Calculated properties

In2AlN3 [P-3m1], at 9 GPa | PBEsol | calculated smallest direct gap: 1.496 eV
Cs3Au2Br [Immm], at 4 GPa | HSE06 | calculated smallest direct gap: 2.196 eV
Pb4SSe2Te [R3m], at 1.5 GPa | r2SCAN+SOC (remark: doubtful: the gap is so narrow that the bands may be crossed or inverted) | calculated smallest direct gap: 0.060 eV
Ti2N2O [I4/mmm], on the lattice of Zr2N2O | PBEsol | calculated smallest direct gap: 1.017 eV
Al3AsSb2 [I-4m2], -3% uniaxial strain along [001] | HSE06 | calculated smallest direct gap: 1.507 eV
tetragonal zircon BiVO4 [I4_1/amd], +1.6% uniaxial strain along [100], other dimensions held | PBE0 | calculated smallest direct gap: 4.700 eV | energy relative to the unstrained structure: 2.011 meV/atom | stress along the uniaxial loading direction (positive for tension): 2.666 GPa
Rb2PbSe2O8 [R-3m], on the lattice of K2PbSe2O8 | HSE06 | calculated smallest direct gap: 5.724 eV
Na2PtSe2 [Cmc2_1], +2.4% uniaxial strain along [010] | evGW@r2SCAN | calculated smallest direct gap: 2.911 eV
B2NP [Pmc2_1], -2.4% biaxial strain in the (100) plane | LDA | calculated smallest direct gap: 0.795 eV
Sc2AlF9 [P-3m1], -2.4% biaxial strain in the (0001) plane | DD-r2SCANH | calculated smallest direct gap: 13.51 eV
SrCuH3 [Cmc2_1], at 5 GPa | WC | calculated smallest direct gap: 1.048 eV
BeO [P4_2/mnm] | LDA | calculated smallest direct gap: 7.153 eV [measured: BeO (P63mc): band gap 10.6 eV]